Calculated properties

compound	symmetry	theory	ionization energy [eV]
Cu2MgSnTe4(001) surface	No. 121	r2SCAN+rVV10	4.94